Within RPBE//rev-vdW-DF2, CH3C(C)OH adsorbed on Ru(0001) (remark: the same calculation in rev-vdW-DF2 missed its lab check) is found to have a formation energy relative to CH₄(g), H₂O(g) and H₂(g) of 3.40 eV. substitutional F at the O site in low-density amorphous InGaZnO₄ (ρ = 5.24 g/cm³) (O site, bond lengths before defect formation: 1.91 Å to Ga, 1.95 Å to Zn, 2.17 Å to In, εF at CBM, vs. ½F₂ and ½O₂) was studied in DFT-r2SCAN (remark: a learned potential made the glass; not checked against measurements; one site in one model), where its formation energy at charge +1 equals -0.61 eV and its formation energy at charge -1 equals -0.03 eV. F-precovered Mo(110) (10.7 F per nm²) with adsorbed MoF (surface cell area 1.12 nm²) was studied in RPBE//rev-vdW-DF2 (remark: the same calculation in rev-vdW-DF2 missed its lab check on clean surfaces; the layer rearranges into a higher form than its reference, and a lower one may exist; the layer has a lower arrangement that the search missed), where its formation energy referenced to solid Mo and gas-phase HF and H₂ equals 0.41 eV and its E_ads − E_ads(clean surface), positive if weaker equals 0.76 eV. Within rev-vdW-DF2, the Rh(CH₂CHCH₂)₂(CH₂CHCH)/Rh(111) adsorption system (remark: this method missed its lab check) is found to have a formation energy referenced to solid Rh and gas-phase CH₄ and H₂ of 7.31 eV. the CH₃C(CH₂)NC(CH₂)N adsorbate on the Ni/Si-terminated NiSi(111) facet was studied in rev-vdW-DF2 (remark: this method missed its lab check), where its formation energy relative to CH₄(g), NH₃(g) and H₂(g) equals 4.19 eV. Within optB88-vdW//rev-vdW-DF2, Ir(111)-adsorbed SiHN(C(CH₃)(NCH₃))(CH₃) (remark: the same calculation in rev-vdW-DF2 missed its lab check) is found to have a formation energy referenced to gas-phase CH₄, NH₃, SiH₄ and H₂ of 0.88 eV.